PBEsol predicts that the ilmenite-type magnesium metastannate(0001) surface (film 9.4 angstroms in thickness) has an average nearest-neighbor distance ⟨dNN⟩ of 1.994 Å, a film thickness t from the outermost nuclear positions of 7.575 Å and a minimum nearest-neighbour distance of 1.901 Å.

PBE gives the thortveitite-type cadmium pyroarsenate(110) surface (space group C2/m) (film 5.6 angstroms in thickness) an average nearest-neighbor distance ⟨dNN⟩ of 1.816 Å, a film thickness t from the outermost nuclear positions of 4.491 Å and a minimum nearest-neighbour distance of 1.708 Å.

PBE predicts that the monoclinic ordered Sc₀.₈Al₀.₂N(100) surface (space group C2/m) (film 18.2 angstroms in thickness) has an average nearest-neighbor distance ⟨dNN⟩ of 2.117 Å, a film thickness t from the outermost nuclear positions of 16.83 Å and a minimum nearest-neighbour distance of 1.879 Å.

PBEsol predicts that the CsCl-type ruthenium monosilicide(110) surface (film 8.2 angstroms in thickness) has an average nearest-neighbor distance ⟨dNN⟩ of 2.469 Å, a film thickness t from the outermost nuclear positions of 6.225 Å and a minimum nearest-neighbour distance of 2.421 Å.

PBEsol gives the (001) surface of Nb2W (space group Fmmm) (20.6 Å film) an average nearest-neighbor distance ⟨dNN⟩ of 2.747 Å, a film thickness t from the outermost nuclear positions of 18.17 Å and a minimum nearest-neighbour distance of 2.720 Å.

PBE predicts that the rhombohedral ordered Mg₀.₈Cd₀.₂S(11-20) surface (space group R3m) (film 8.1 angstroms in thickness) has an average nearest-neighbor distance ⟨dNN⟩ of 2.413 Å, a film thickness t from the outermost nuclear positions of 6.700 Å and a minimum nearest-neighbour distance of 2.373 Å.

r2SCAN gives the body-centered cubic molybdenum(110) surface (film 11.1 angstroms in thickness) an average nearest-neighbor distance ⟨dNN⟩ of 2.656 Å, a film thickness t from the outermost nuclear positions of 8.713 Å and a minimum nearest-neighbour distance of 2.637 Å.

PBEsol predicts that the cubic boron nitride(110) surface (space group F-43m) (film 7.6 angstroms in thickness) has an average nearest-neighbor distance ⟨dNN⟩ of 1.510 Å, a film thickness t from the outermost nuclear positions of 6.366 Å and a minimum nearest-neighbour distance of 1.454 Å.

PBEsol gives the cementite-type Pd₃P(010) surface (film 3.7 angstroms in thickness) an average nearest-neighbor distance ⟨dNN⟩ of 2.287 Å, a film thickness t from the outermost nuclear positions of 2.664 Å and a minimum nearest-neighbour distance of 2.265 Å.

PBE predicts that the FeB-type YNi(010) surface (film 6.2 angstroms in thickness) has an average nearest-neighbor distance ⟨dNN⟩ of 2.622 Å, a film thickness t from the outermost nuclear positions of 3.978 Å and a minimum nearest-neighbour distance of 2.446 Å.

PBEsol gives the monoclinic Ga₃Al₂AsSb₄(010) surface (space group Cm) (film 4.3 angstroms in thickness) an average nearest-neighbor distance ⟨dNN⟩ of 2.539 Å, a film thickness t from the outermost nuclear positions of 2.959 Å and a minimum nearest-neighbour distance of 2.416 Å.

PBE gives the orthorhombic InGaAlAs₃(010) surface (space group Imm2) (film 8.3 angstroms in thickness) an average nearest-neighbor distance ⟨dNN⟩ of 2.506 Å, a film thickness t from the outermost nuclear positions of 6.870 Å and a minimum nearest-neighbour distance of 2.445 Å.